Simulation summary

Q: What does r²SCAN+rVV10 give for the ligand transfer F* + BI3 → I* + BFI2, which hands I to a top Si atom (originally bonded to 3 O and 1 F) on α-cristobalite SiO2(101) with 4.9 F per nm² (1.63 nm² cell) (remark: not checked against measurements)?
A: The pre-reaction adsorption energy, negative for a bound state is -0.42 eV, the reaction energy from the separated reactants to the separated products is -0.03 eV, the reaction energy before product desorption, relative to the separated reactants is -0.43 eV and the E_des of the gaseous product is 0.41 eV.